one adsorbed Cu atom at a B-type step (triangular microfacet) of Cu(111) with an alternating Cu–Ge step edge; transition-state theory on RPBE with r2SCAN+rVV10's prefactor (remark: the same calculation in r2SCAN+rVV10 missed its lab check on barriers; the added element's arrangement is assumed; the prefactor is assumed, and may be tenfold off; only a scale, as the barrier is under 3 kT); frequency per pathway of exchange descent at the step edge at 100 °C: 1.4e+11 s⁻¹; frequency per pathway of exchange descent at the step edge at 250 °C: 3.1e+11 s⁻¹; frequency per pathway of exchange descent at the step edge at 400 °C: 4.8e+11 s⁻¹
isolated Rh adatom at an Cu-alloyed A-type step edge on Rh(111) (Cu in alternate edge sites); transition-state theory on PBEsol (remark: the same calculation in r2SCAN+rVV10 missed its lab check on barriers; the added element's arrangement is assumed; the prefactor is assumed, and may be tenfold off); frequency per pathway of exchange descent at the step edge at 25 °C: 1.3e+06 s⁻¹; frequency per pathway of exchange descent at the step edge at 100 °C: 2.4e+07 s⁻¹; frequency per pathway of exchange descent at the step edge at 250 °C: 6.6e+08 s⁻¹; frequency per pathway of exchange descent at the step edge at 400 °C: 4.1e+09 s⁻¹
isolated Ir adatom at an In-alloyed A-type step edge on Ir(111) (In in alternate edge sites); transition-state theory on r2SCAN+rVV10 (remark: this method missed its lab check on barriers; the adatom is metastable, as it's lower once it enters or rearranges the surface; the added element's arrangement is assumed; the prefactor is assumed, and may be tenfold off; only a scale, as the barrier is under 3 kT); frequency per pathway of exchange descent at the step edge at 250 °C: 2.4e+11 s⁻¹; frequency per pathway of exchange descent at the step edge at 400 °C: 4.1e+11 s⁻¹